Simulation summary

RPBE ΔSCF on r2SCAN+rVV10 geometries gives a surface Ir atom (bonded to 9 Ir, and to F of the adsorbate; level with the adsorbate-free surface's top heavy atom; one of 2 alike) beside reacted NF3 (split into FN (on Ir) and 2 × F (on Ir)) on pristine Ir(111) (coverage 0.98 per nm²) (remark: its lab check passed, but had no case like this; other products may be lower) an Ir 4f7/2 BE (vs. EF, one-point calibration to experiment) of 60.94 eV and an Ir 4f7/2 relative binding energy (substrate line set to zero) of 0.14 eV.